According to vdW-DF3-opt2, HgBeGe2As4 (I-42m, No. 121) (remark: doubtful: it includes the strain energy of another functional's geometry) has an E_f of -0.01 eV/atom.

According to DFT (PBEsol), Cd2Cs4SeS3 (Cm, No. 8) has an E_f of -1.03 eV/atom.

According to DFT (r2SCAN), Mg3NSb (Pm-3m, No. 221) has a min. optical phonon freq. at Γ (imag. as negative) of 156.0 1/cm, a κ_l,avg (300 K) of 9.138 W m⁻¹ K⁻¹ and a directionally averaged lattice thermal conductivity at 300 K without isotope scattering of 9.392 W m⁻¹ K⁻¹.

According to hybrid DFT (HSE06), GaMoHf (I4mm, No. 107) has a calculated band-gap energy of 0.00 eV.

At the rigid-ion Morse (force field) level, zinc silicate-III (+4.5% shear, axes [001] and [010]) (remark: without LO-TO splitting) shows a highest Γ-point phonon frequency of 920 1/cm.

At the SCAN+rVV10 level, CaLaTi4Ir6 (I4/mmm) shows an average volume per atom of 16.4 Å³/atom.

According to hybrid DFT (HSE06), Ti3W (Cmmm, No. 65) has a min. optical phonon freq. at Γ (imag. as negative) of -189.7 1/cm.

According to DD-PBE0, Ca4PCl5 (C2/m, No. 12) (ε_[100] = +1%, uniaxial) has a calculated band-gap energy of 3.90 eV.